{"compound": "Fe₉Al₂Ga", "space_group": "C2/m, #12", "system": "C2/m order", "method": "HSEsol", "remark": "doubtful: the cells may be in different spin or electronic states, so their differences needn't come from the stated change", "net moment [μB per atom]": 2.0}
{"compound": "TaNbO₄", "space_group": "R3m, #160", "method": "PBEsol+DMFT", "largest lasting moment of a d shell in the paramagnet [μB]": 0.210, "largest instantaneous moment of a d shell [μB]": 1.432, "mass enhancement of the quasiparticles": 1.090}